Simulation summary

We ran scalar-relativistic Hartree-Fock on an isolated pair of neutral F and Zn atoms (lowest electronic state found, classical scattering by the repulsive part of the potential, by centre-of-mass energy) (remark: not checked against measurements) and found that its momentum-transport cross section for collisions at 100 eV is 2.48 Å², its momentum-transport cross section for collisions at 300 eV is 1.40 Å², its momentum-transport cross section for collisions at 1000 eV is 0.665 Å² and its momentum-transport cross section for collisions at 3000 eV is 0.306 Å².

When an isolated pair of neutral He and Cl atoms (lowest electronic state found, classical scattering by the repulsive part of the potential, by centre-of-mass energy) is calculated with scalar-relativistic ωB97M-V (remark: not checked against measurements), the momentum-transport cross section for collisions at 100 eV is 1.12 Å², the momentum-transport cross section for collisions at 300 eV is 0.536 Å², the momentum-transport cross section for collisions at 1000 eV is 0.178 Å² and the momentum-transport cross section for collisions at 3000 eV is 0.0514 Å².

We ran scalar-relativistic r²SCAN on an isolated neutral In–I atom pair (energy: CM frame, scattering: classical, potential: repulsive part, state: lowest found) (remark: not checked against measurements) and found that its momentum-transport cross section for collisions at 100 eV is 5.66 Å², its momentum-transport cross section for collisions at 300 eV is 3.67 Å², its momentum-transport cross section for collisions at 1000 eV is 2.09 Å² and its momentum-transport cross section for collisions at 3000 eV is 1.12 Å².

When an isolated neutral V–Kr atom pair (energy: CM frame, scattering: classical, potential: repulsive part, state: lowest found) is calculated with scalar-relativistic ωB97M-V (remark: not checked against measurements), the momentum-transport cross section for collisions at 100 eV is 4.13 Å², the momentum-transport cross section for collisions at 300 eV is 2.47 Å², the momentum-transport cross section for collisions at 1000 eV is 1.26 Å² and the momentum-transport cross section for collisions at 3000 eV is 0.616 Å².

We ran scalar-relativistic ωB97M-V on a pair of neutral Se atoms in vacuum (energy: CM frame, scattering: classical, potential: repulsive part, state: lowest found) (remark: not checked against measurements) and found that its momentum-transport cross section for collisions at 100 eV is 4.20 Å², its momentum-transport cross section for collisions at 300 eV is 2.57 Å², its momentum-transport cross section for collisions at 1000 eV is 1.41 Å² and its momentum-transport cross section for collisions at 3000 eV is 0.737 Å².

We ran scalar-relativistic PBE0 on an isolated neutral Sr–Mo atom pair (energy: CM frame, scattering: classical, potential: repulsive part, state: lowest found) (remark: not checked against measurements) and found that its momentum-transport cross section for collisions at 100 eV is 4.79 Å², its momentum-transport cross section for collisions at 300 eV is 3.07 Å², its momentum-transport cross section for collisions at 1000 eV is 1.67 Å² and its momentum-transport cross section for collisions at 3000 eV is 0.865 Å².

We ran scalar-relativistic MP2 on an isolated pair of neutral Co and Ba atoms (lowest electronic state found, classical scattering by the repulsive part of the potential, by centre-of-mass energy) (remark: not checked against measurements; less sure, as one determinant describes the pair poorly; far from CCSD(T), as second order isn't enough) and found that its momentum-transport cross section for collisions at 100 eV is 4.14 Å², its momentum-transport cross section for collisions at 300 eV is 2.72 Å², its momentum-transport cross section for collisions at 1000 eV is 1.55 Å² and its momentum-transport cross section for collisions at 3000 eV is 0.819 Å².

We ran scalar-relativistic CCSD(T) on an isolated neutral Ne–Cu atom pair (energy: CM frame, scattering: classical, potential: repulsive part, state: lowest found) (remark: not checked against measurements; less sure, as one determinant describes the pair poorly) and found that its momentum-transport cross section for collisions at 100 eV is 2.58 Å², its momentum-transport cross section for collisions at 300 eV is 1.48 Å², its momentum-transport cross section for collisions at 1000 eV is 0.697 Å² and its momentum-transport cross section for collisions at 3000 eV is 0.323 Å².

When an isolated neutral Mo–In atom pair (energy: CM frame, scattering: classical, potential: repulsive part, state: lowest found) is calculated with scalar-relativistic LDA (remark: not checked against measurements), the momentum-transport cross section for collisions at 100 eV is 5.18 Å², the momentum-transport cross section for collisions at 300 eV is 3.26 Å², the momentum-transport cross section for collisions at 1000 eV is 1.84 Å² and the momentum-transport cross section for collisions at 3000 eV is 1.00 Å².

We ran scalar-relativistic LDA on an isolated pair of neutral Fe and Hg atoms (lowest electronic state found, classical scattering by the repulsive part of the potential, by centre-of-mass energy) (remark: not checked against measurements) and found that its momentum-transport cross section for collisions at 100 eV is 4.55 Å², its momentum-transport cross section for collisions at 300 eV is 2.86 Å², its momentum-transport cross section for collisions at 1000 eV is 1.61 Å² and its momentum-transport cross section for collisions at 3000 eV is 0.899 Å².

We ran scalar-relativistic MP2 on an isolated neutral As–Lu atom pair (energy: CM frame, scattering: classical, potential: repulsive part, state: lowest found) (remark: not checked against measurements) and found that its momentum-transport cross section for collisions at 100 eV is 4.60 Å², its momentum-transport cross section for collisions at 300 eV is 2.95 Å² and its momentum-transport cross section for collisions at 1000 eV is 1.67 Å².

When an isolated pair of neutral Sn and Ta atoms (lowest electronic state found, classical scattering by the repulsive part of the potential, by centre-of-mass energy) is calculated with scalar-relativistic Hartree-Fock (remark: not checked against measurements), the momentum-transport cross section for collisions at 100 eV is 5.66 Å², the momentum-transport cross section for collisions at 300 eV is 3.60 Å², the momentum-transport cross section for collisions at 1000 eV is 2.05 Å² and the momentum-transport cross section for collisions at 3000 eV is 1.16 Å².

When an isolated neutral K–Hg atom pair (energy: CM frame, scattering: classical, potential: repulsive part, state: lowest found) is calculated with scalar-relativistic PBE0 (remark: not checked against measurements), the momentum-transport cross section for collisions at 100 eV is 4.66 Å², the momentum-transport cross section for collisions at 300 eV is 2.84 Å², the momentum-transport cross section for collisions at 1000 eV is 1.55 Å² and the momentum-transport cross section for collisions at 3000 eV is 0.803 Å².

We ran scalar-relativistic MP2 on an isolated neutral C–Xe atom pair (energy: CM frame, scattering: classical, potential: repulsive part, state: lowest found) (remark: not checked against measurements) and found that its momentum-transport cross section for collisions at 100 eV is 3.19 Å², its momentum-transport cross section for collisions at 300 eV is 1.76 Å², its momentum-transport cross section for collisions at 1000 eV is 0.814 Å² and its momentum-transport cross section for collisions at 3000 eV is 0.349 Å².

When a pair of neutral Al atoms in vacuum (energy: CM frame, scattering: classical, potential: repulsive part, state: lowest found) is calculated with scalar-relativistic ωB97M-V (remark: not checked against measurements), the momentum-transport cross section for collisions at 100 eV is 2.59 Å², the momentum-transport cross section for collisions at 300 eV is 1.39 Å², the momentum-transport cross section for collisions at 1000 eV is 0.608 Å² and the momentum-transport cross section for collisions at 3000 eV is 0.239 Å².

When an isolated neutral Ge–As atom pair (energy: CM frame, scattering: classical, potential: repulsive part, state: lowest found) is calculated with scalar-relativistic PBE0 (remark: not checked against measurements), the momentum-transport cross section for collisions at 100 eV is 3.80 Å², the momentum-transport cross section for collisions at 300 eV is 2.39 Å², the momentum-transport cross section for collisions at 1000 eV is 1.35 Å² and the momentum-transport cross section for collisions at 3000 eV is 0.694 Å².

When an isolated pair of neutral Na and I atoms (lowest electronic state found, classical scattering by the repulsive part of the potential, by centre-of-mass energy) is calculated with scalar-relativistic LDA (remark: not checked against measurements), the momentum-transport cross section for collisions at 100 eV is 3.67 Å², the momentum-transport cross section for collisions at 300 eV is 2.21 Å², the momentum-transport cross section for collisions at 1000 eV is 1.11 Å² and the momentum-transport cross section for collisions at 3000 eV is 0.519 Å².

When an isolated neutral C–Sr atom pair (energy: CM frame, scattering: classical, potential: repulsive part, state: lowest found) is calculated with scalar-relativistic ωB97M-V (remark: not checked against measurements), the momentum-transport cross section for collisions at 100 eV is 2.52 Å², the momentum-transport cross section for collisions at 300 eV is 1.45 Å², the momentum-transport cross section for collisions at 1000 eV is 0.655 Å² and the momentum-transport cross section for collisions at 3000 eV is 0.280 Å².

When an isolated pair of neutral S and Zn atoms (lowest electronic state found, classical scattering by the repulsive part of the potential, by centre-of-mass energy) is calculated with scalar-relativistic r²SCAN (remark: not checked against measurements), the momentum-transport cross section for collisions at 100 eV is 3.04 Å², the momentum-transport cross section for collisions at 300 eV is 1.81 Å², the momentum-transport cross section for collisions at 1000 eV is 0.958 Å² and the momentum-transport cross section for collisions at 3000 eV is 0.453 Å².

When an isolated pair of neutral Ar and Tl atoms (lowest electronic state found, classical scattering by the repulsive part of the potential, by centre-of-mass energy) is calculated with scalar-relativistic Hartree-Fock (remark: not checked against measurements), the momentum-transport cross section for collisions at 100 eV is 4.85 Å², the momentum-transport cross section for collisions at 300 eV is 2.89 Å², the momentum-transport cross section for collisions at 1000 eV is 1.55 Å² and the momentum-transport cross section for collisions at 3000 eV is 0.794 Å².

We ran scalar-relativistic Hartree-Fock on an isolated pair of neutral N and S atoms (lowest electronic state found, classical scattering by the repulsive part of the potential, by centre-of-mass energy) (remark: not checked against measurements) and found that its momentum-transport cross section for collisions at 100 eV is 2.03 Å², its momentum-transport cross section for collisions at 300 eV is 1.11 Å², its momentum-transport cross section for collisions at 1000 eV is 0.448 Å² and its momentum-transport cross section for collisions at 3000 eV is 0.174 Å².

We ran scalar-relativistic PBE0 on an isolated neutral Ar–Mn atom pair (energy: CM frame, scattering: classical, potential: repulsive part, state: lowest found) (remark: not checked against measurements) and found that its momentum-transport cross section for collisions at 100 eV is 3.22 Å², its momentum-transport cross section for collisions at 300 eV is 1.85 Å², its momentum-transport cross section for collisions at 1000 eV is 0.945 Å² and its momentum-transport cross section for collisions at 3000 eV is 0.441 Å².

When an isolated neutral F–Nb atom pair (energy: CM frame, scattering: classical, potential: repulsive part, state: lowest found) is calculated with scalar-relativistic ωB97M-V (remark: not checked against measurements), the momentum-transport cross section for collisions at 100 eV is 2.68 Å², the momentum-transport cross section for collisions at 300 eV is 1.65 Å², the momentum-transport cross section for collisions at 1000 eV is 0.846 Å² and the momentum-transport cross section for collisions at 3000 eV is 0.384 Å².

We ran scalar-relativistic MP2 on an isolated neutral N–Ca atom pair (energy: CM frame, scattering: classical, potential: repulsive part, state: lowest found) (remark: not checked against measurements; less sure, as one determinant describes the pair poorly) and found that its momentum-transport cross section for collisions at 100 eV is 2.02 Å².

We ran scalar-relativistic r²SCAN on an isolated neutral F–Al atom pair (energy: CM frame, scattering: classical, potential: repulsive part, state: lowest found) (remark: not checked against measurements) and found that its momentum-transport cross section for collisions at 100 eV is 2.11 Å², its momentum-transport cross section for collisions at 300 eV is 1.10 Å², its momentum-transport cross section for collisions at 1000 eV is 0.454 Å² and its momentum-transport cross section for collisions at 3000 eV is 0.180 Å².

When an isolated neutral Pt–Pb atom pair (energy: CM frame, scattering: classical, potential: repulsive part, state: lowest found) is calculated with scalar-relativistic Hartree-Fock (remark: not checked against measurements), the momentum-transport cross section for collisions at 100 eV is 6.21 Å², the momentum-transport cross section for collisions at 300 eV is 4.12 Å², the momentum-transport cross section for collisions at 1000 eV is 2.42 Å² and the momentum-transport cross section for collisions at 3000 eV is 1.39 Å².

We ran scalar-relativistic ωB97M-V on an isolated pair of neutral Ga and W atoms (lowest electronic state found, classical scattering by the repulsive part of the potential, by centre-of-mass energy) (remark: not checked against measurements) and found that its momentum-transport cross section for collisions at 100 eV is 4.50 Å², its momentum-transport cross section for collisions at 300 eV is 2.88 Å², its momentum-transport cross section for collisions at 1000 eV is 1.64 Å² and its momentum-transport cross section for collisions at 3000 eV is 0.925 Å².

We ran scalar-relativistic MP2 on an isolated neutral P–Mo atom pair (energy: CM frame, scattering: classical, potential: repulsive part, state: lowest found) (remark: not checked against measurements; less sure, as one determinant describes the pair poorly) and found that its momentum-transport cross section for collisions at 100 eV is 3.79 Å², its momentum-transport cross section for collisions at 300 eV is 2.32 Å², its momentum-transport cross section for collisions at 1000 eV is 1.14 Å² and its momentum-transport cross section for collisions at 3000 eV is 0.549 Å².

When an isolated neutral Zn–Ag atom pair (energy: CM frame, scattering: classical, potential: repulsive part, state: lowest found) is calculated with scalar-relativistic ωB97M-V (remark: not checked against measurements), the momentum-transport cross section for collisions at 100 eV is 4.38 Å², the momentum-transport cross section for collisions at 300 eV is 2.76 Å², the momentum-transport cross section for collisions at 1000 eV is 1.48 Å² and the momentum-transport cross section for collisions at 3000 eV is 0.801 Å².

When an isolated neutral S–Rh atom pair (energy: CM frame, scattering: classical, potential: repulsive part, state: lowest found) is calculated with scalar-relativistic CCSD(T) (remark: not checked against measurements), the momentum-transport cross section for collisions at 100 eV is 3.62 Å², the momentum-transport cross section for collisions at 300 eV is 2.32 Å², the momentum-transport cross section for collisions at 1000 eV is 1.22 Å² and the momentum-transport cross section for collisions at 3000 eV is 0.589 Å².

When an isolated neutral Co–Sb atom pair (energy: CM frame, scattering: classical, potential: repulsive part, state: lowest found) is calculated with scalar-relativistic LDA (remark: not checked against measurements), the momentum-transport cross section for collisions at 100 eV is 4.29 Å², the momentum-transport cross section for collisions at 300 eV is 2.76 Å², the momentum-transport cross section for collisions at 1000 eV is 1.49 Å² and the momentum-transport cross section for collisions at 3000 eV is 0.792 Å².

We ran scalar-relativistic MP2 on an isolated pair of neutral H and N atoms (lowest electronic state found, classical scattering by the repulsive part of the potential, by centre-of-mass energy) (remark: not checked against measurements) and found that its momentum-transport cross section for collisions at 100 eV is 0.380 Å², its momentum-transport cross section for collisions at 300 eV is 0.143 Å² and its momentum-transport cross section for collisions at 1000 eV is 0.0334 Å².